First-principles data

crystal & space group & case & functional & remark & valence band maximum below the vacuum level [eV] & measured \\
\hline
rhombohedral Sb2Se2Te & R3m, no. 160 & free-standing 2D crystal, 3 ML & PBE+D3(BJ) & doubtful & 4.32 & - \\
wurtzite AlP(10-10) surface & - & 16.7 Å slab & AM05 & - & 5.52 & - \\
BaSnO2 & P21/c & (010) surface, 5.5 Å film & GGA-PBE & - & 3.17 & - \\
MgPb4SnS6 & P2/m & (110) surface, 3.6 Å film & GGA-PBE & - & 3.83 & - \\
ScInN2 & C2/m & (010) surface, 6.5 Å film & GGA-PBE & - & 4.35 & - \\
monoclinic SnSSe & P21/m, no. 11 & free-standing 2D crystal, 2 ML & r2SCAN+D3(BJ) & - & 6.35 & - \\
La3SiI5 & P-1 & (010) surface, 8.7 Å film & PBEsol+D3 & - & 4.03 & - \\
monoclinic GeSi2N4(0 1 0) surface & P21/m, no. 11 & 4.4 Å slab & PBE0@PBE & - & 7.16 & - \\
BN & - & free-standing 2D crystal & GGA-PBE & - & 5.82 & - \\
rhombohedral Cd5S3SeTe(11-20) surface & R3m, no. 160 & 4.2 Å slab & GGA-PBEsol & - & 5.77 & - \\
rhombohedral InGaS2 & R3m, no. 160 & free-standing 2D crystal, 2 ML & GGA-PBEsol & doubtful & 6.31 & - \\
tetragonal LiBeP(1 0 0) surface & P4/nmm, no. 129 & 9.0 Å slab & HSE06@PBE & - & 4.82 & - \\
orthorhombic GaAlN2(1 0 0) surface & Pmn21, no. 31 & 7.9 Å slab & GGA-PBE & - & 5.71 & - \\
monoclinic ScGa2Al3N6(0 1 0) surface & C2/m, no. 12 & 13.4 Å slab & GGA-PBE & - & 4.90 & - \\
orthorhombic InGa2P3(0 1 0) surface & Imm2, no. 44 & 11.8 Å slab & GGA-PBEsol & - & 5.28 & - \\
ScSbSe2Te & R3m & sheet, 1 layer & r2SCAN+rVV10 & doubtful & 6.27 & - \\
epsilon-GaTe & - & free-standing 2D crystal, 3 ML & vdW-DF2 & - & 4.85 & GaTe (C2/m): ionisation energy = 4.95 eV \\
Mg2SnS3 & P-3m1 & (10-10) surface, 16.4 Å film & r²SCAN & - & 4.06 & - \\
orthorhombic CdZnF4(0 1 0) surface & Cmmm, no. 65 & 14.0 Å slab & RPBE & - & 7.87 & - \\
PtSe2 & - & free-standing 2D crystal & r²SCAN & - & 6.00 & - \\
monoclinic ZrO2(0 1 0) surface & - & 5.2 Å slab & vdW-DF-cx & - & 3.69 & - \\
4H-SnS2 & P63mc, no. 186 & free-standing 2D crystal, 1L nanosheet & PBE+D3 & - & 6.79 & SnS2 (P-3m1): ionisation energy = 6.44 eV (single crystal, 300 K, slight surface contamination, possible band bending, XPS) \\
GeTi2O6 & C2 & (001) surface, 17.8 Å film & GGA-PBE & - & 7.00 & - \\
HfTiO4 & Pmn21 & (100) surface, 5.9 Å film & HSEsol & - & 8.76 & - \\
trigonal Mg2CdZnO4(11-20) surface & P3m1, no. 156 & 8.4 Å slab & GGA-PBE & - & 5.68 & - \\
1T-HfS2 & P-3m1 & sheet, 3 layers & rev-vdW-DF2 & - & 6.55 & - \\
cubic MgLiBi(1 1 0) surface & F-43m, no. 216 & 6.9 Å slab & BLYP & - & 2.81 & - \\
α-HgI2 & - & free-standing 2D crystal, 2 ML & r2SCAN+D3(BJ) & - & 6.30 & - \\
monoclinic ScLuO3(0 0 1) surface & C2/m, no. 12 & 11.7 Å slab & PW91 & - & 6.12 & - \\
rhombohedral Cs2O(11-20) surface & R-3m, no. 166 & 8.5 Å slab & HSE06@PBE & - & 3.14 & - \\
quartz (SiO2) & P3221, no. 154 & (0001) face, 16.3 Å slab & r2SCAN0+D4 & - & 10.27 & SiO2 (amorphous): ionisation energy = 9.4 eV \\
rhombohedral InGa4As4Sb(11-20) surface & R3m, no. 160 & 6.2 Å slab & r²SCAN & - & 5.09 & - \\